Calculated properties

optB88-vdW predicts that Pt2Ag3 in I4/mmm has a calculated band gap of 0.00 eV.
r²SCAN+D3(BJ) gives TlGeS3 in P-31m a volume of 23.3 Å³/atom.
DFT-PBEsol predicts that SrMn2N3 in Cmcm has a volume of 13.5 Å³/atom.
MACE-MPA-0 (machine-learned potential) gives MgZr3C in Pm-3m a volume of 19.4 Å³/atom.
DFT (LDA) gives SrAl2S4 in I422 a bulk modulus of 47 GPa.
HSE06+D3 gives monoclinic benzene (C6H6) (at 4 GPa) (remark: doubtful) a hole mass (harmonic mean over directions) of 1.758 m_e.
hybrid DFT (HSE06) gives NaCdF3 in Pm-3m a volume of 16.9 Å³/atom.
DFT (r2SCAN) predicts that Fe2Pt3Pd2 in C2/m has an energy of formation of -0.17 eV/atom.
DFT (r2SCAN) gives CsKMgPb in Ama2 a volume of 44.9 Å³/atom.
rev-vdW-DF2 gives Hf4SnS7Se3 in P3m1 (uniaxial strain ∥ [11-20]: +0.8%) a volume of 23.2 Å³/atom.
PBEsol+DMFT predicts that MoNi9As2 in P4/mmm (under biaxial strain of +1.2% in the (110) plane) has a largest lasting moment of a d shell in the paramagnet of 0.298 μB, a largest instantaneous moment of a d shell of 1.802 μB and a mass enhancement of the quasiparticles of 1.494.
r²SCAN+rVV10 gives Mn16GaGe in C2/m (remark: doubtful: it includes the strain energy of another functional's geometry) an energy of formation of 0.39 eV/atom.
mBJ gives GeTiO3 in Pm-3m a calculated smallest direct gap of 2.709 eV.
DFT (r2SCAN) predicts that CrPd9Ag2 in P4/mmm (ferromagnetically ordered) (remark: doubtful) has a net moment of 0.26 μB/atom.
MACE-MPA-0 (machine-learned potential) predicts that Sr2PbS3 in Immm has a volume of 27.6 Å³/atom.
optB88-vdW gives BaAsTe2F in C2/m a volume of 30.5 Å³/atom.
MACE-MPA-0 (machine-learned potential) gives LuAsO3 in R3m a shear modulus (Hill average) of 28.78 GPa, a Young's modulus (Hill average) of 76.96 GPa, a Poisson's ratio (Hill average) of 0.337, a longitudinal speed of sound in a polycrystal of 4.431 km/s, a transverse speed of sound in a polycrystal of 2.198 km/s and an elastic Debye temperature of 287.9 K.
SevenNet-l3i5 (machine-learned potential) predicts that PuCl3 in P63/mmc (remark: doubtful: the cell is unstable against strain in DFT) has an elastic constant C11 of 25.36 GPa, an elastic constant C12 of 66.99 GPa, an elastic constant C13 of 28.16 GPa, an elastic constant C33 of 130.8 GPa and an elastic constant C44 of 11.53 GPa.
r²SCAN+D3(BJ) gives SnW3S3Se5 in P3m1 a volume of 20.6 Å³/atom.
DFT-PBEsol predicts that CaCo3SiGe3O12 in R-3 has a lowest optical phonon at the zone centre (negative if imaginary) of 121.7 cm⁻¹.
SevenNet-0 (machine-learned potential) gives Y3PtZn2 in P-3m1 a shear modulus (Hill average) of 21.00 GPa, a Young's modulus (Hill average) of 57.85 GPa, an elastic constant C11 of 105.5 GPa, an elastic constant C12 of 64.78 GPa, an elastic constant C13 of 64.87 GPa and an elastic constant C33 of 109.4 GPa.
hybrid DFT (HSE06) predicts that MgAuP in P63/mmc (at 12 GPa) has a calculated band gap of 0.00 eV.
SCAN+rVV10 predicts that ScCsSe2 in R-3m has an energy of formation of -1.83 eV/atom.
PET-OMat-S (machine-learned potential) predicts that Fe2Pt3Ni2 in Cm has a lowest optical phonon at the zone centre (negative if imaginary) of 74.59 cm⁻¹.